formula  space group  system  functional  remark  total spin magnetic moment of the cell [μB]  maximum spin magnetic moment on a single atom [μB]
MgCdSSe  P3m1  neutral Cd vacancy, 36-atom cell  PBE  doubtful: the moment doesn't fit the electron count, so bands are partly filled on this k-mesh  0.905  0.125
antifluorite Li₂S  Fm3̄m  Cd_Li defect, 1 out of 32  LDA+U  -  0.997  0.206